Computed values

Compound & Case & Theory & Remark & Result \\
\hline
reduced-density amorphous InGaZnO$_4$ (ρ = 4.75 g cm⁻³) & In atom (bonded to 5 O at 2.06 to 2.32 Å), defect-free, quenched sample 3 & LAK on r2SCAN geometries & such values missed their lab check, which had only other elements; a learned potential made the glass; the sign means little, as η is near 1 & quadrupole coupling C_Q of ¹¹⁵In 193 MHz \\
amorphous InGaZnO_x (In/Ga/Zn molar ratio 10/1/1) & In atom (bonded to 5 O at 2.08 to 2.21 Å), defect-free, quenched sample 4 & LAK on r2SCAN geometries & such values missed their lab check, which had only other elements; a learned potential made the glass; the sign means little, as η is near 1 & quadrupole coupling C_Q of ¹¹⁵In -222 MHz \\
amorphous InGaZnO_x (In/Ga/Zn molar ratio 5/1/3) & In atom (bonded to 5 O; 3.12 Å from the defect) at interstitial H (charge -1; as a hydroxyl; nearest metals Ga at 2.4 Å, Ga at 2.5 Å, In at 2.6 Å, Zn at 3.0 Å and In at 3.1 Å) & r²SCAN & such values missed their lab check, which had only other elements; a learned potential made the glass; it may ionize in a larger cell; metals trap two of the electrons, and in HSE06 such forms are almost never as stable as charge +1; includes a lasting rearrangement of the glass & quadrupole coupling C_Q of ¹¹⁵In -230 MHz; field-gradient asymmetry η 0.05 \\
amorphous In-Ga-Zn oxide (In:Ga:Zn = 4:2:3) & In atom (neighbours O at 2.01, 2.08 and 2.08 Å; H at 1.83 Å; nearest metal Ga at 3.17 Å; 1.83 Å from the defect) at an O vacancy holding one H (charge -1; as H on metal; the missing O was bonded to 2 In and 2 Zn; nearest metals In at 2.1 Å, Zn at 2.2 Å, Zn at 2.3 Å, In at 2.4 Å and In at 2.8 Å) & HSE06 on r2SCAN geometries & such values missed their lab check, which had only other elements; a learned potential made the glass; it may ionize in a larger cell; metals trap two of the electrons, and in HSE06 such forms are almost never as stable as charge +1; the sign means little, as η is near 1 & quadrupole coupling C_Q of ¹¹⁵In -157 MHz; field-gradient asymmetry η 0.90 \\
amorphous InGaZnO_x (In/Ga/Zn molar ratio 1/1/4) & In atom (bonded to 6 O at 2.12 to 2.33 Å), defect-free, quenched sample 2 & r²SCAN & such values missed their lab check, which had only other elements; a learned potential made the glass & quadrupole coupling C_Q of ¹¹⁵In -148 MHz; field-gradient asymmetry η 0.53 \\
amorphous In-Ga-Zn oxide (In:Ga:Zn = 3:1:2) & In atom (bonded to 5 O and 1 H; to 6 O without the defect; 2.15 Å from the defect) at an O vacancy holding two H (charge 0; as two H on metals; the missing O was bonded to 4 In; nearest metals In at 1.9 Å, In at 2.2 Å, In at 2.4 Å, In at 2.4 Å and Ga at 3.4 Å) & r²SCAN & such values missed their lab check, which had only other elements; a learned potential made the glass & quadrupole coupling C_Q of ¹¹⁵In 216 MHz; field-gradient asymmetry η 0.79 \\
amorphous In-Zn oxide (In:Zn = 2:1) & In atom (bonded to 5 O at 2.09 to 2.24 Å), defect-free, quenched sample 2 & HSE06 on r2SCAN geometries & such values missed their lab check, which had only other elements; a learned potential made the glass; the sign means little, as η is near 1 & quadrupole coupling C_Q of ¹¹⁵In -88 MHz \\
amorphous InGaZnO_x (In/Ga/Zn molar ratio 2/1/2) & In atom (bonded to 5 O; 3.27 Å from the defect) at an O vacancy holding one H (charge +1; as H on metal; the missing O was bonded to 3 In; nearest metals In at 2.1 Å, In at 2.1 Å, In at 2.6 Å, In at 3.3 Å and Zn at 3.5 Å) & LAK on r2SCAN geometries & such values missed their lab check, which had only other elements; a learned potential made the glass & quadrupole coupling C_Q of ¹¹⁵In 173 MHz \\
amorphous InGaZnO_x (In/Ga/Zn molar ratio 4/1/1) & In atom (bonded to 5 O; 2.45 Å from the defect) at interstitial H (charge -1; as a hydroxyl; nearest metals In at 2.4 Å, In at 2.4 Å, In at 2.5 Å, In at 2.9 Å and Ga at 3.0 Å) & LAK on r2SCAN geometries & such values missed their lab check, which had only other elements; a learned potential made the glass; metals trap two of the electrons, and in HSE06 such forms are almost never as stable as charge +1; includes a lasting rearrangement of the glass & quadrupole coupling C_Q of ¹¹⁵In 258 MHz \\
indium zinc oxide (amorphous, 1 In per 3 Zn) & In atom (bonded to 5 O; 3.92 Å from the defect) at interstitial H (charge -1; as H on metal; nearest metals Zn at 1.6 Å, Zn at 1.7 Å, In at 2.7 Å, Zn at 2.7 Å and In at 2.8 Å) & HSE06 on r2SCAN geometries & such values missed their lab check, which had only other elements; a learned potential made the glass; usually not the lowest form at this charge & quadrupole coupling C_Q of ¹¹⁵In 275 MHz \\
amorphous In-Ga-Zn oxide (In:Ga:Zn = 2:1:1) & In atom (bonded to 5 O at 2.05 to 2.22 Å), defect-free, quenched sample 7 & HSE06 on r2SCAN geometries & such values missed their lab check, which had only other elements; a learned potential made the glass & quadrupole coupling C_Q of ¹¹⁵In -179 MHz \\
amorphous form of In$_2$O$_3$ & In atom (bonded to 4 O and 1 H; to 4 O without the defect; 2.20 Å from the defect) at an O vacancy holding one H (charge +1; as H on metal; the missing O was bonded to 3 In; nearest metals In at 2.2 Å, In at 2.2 Å, In at 2.3 Å, In at 3.8 Å and In at 3.8 Å) & r²SCAN & such values missed their lab check, which had only other elements; a learned potential made the glass & quadrupole coupling C_Q of ¹¹⁵In -245 MHz; field-gradient asymmetry η 0.89 \\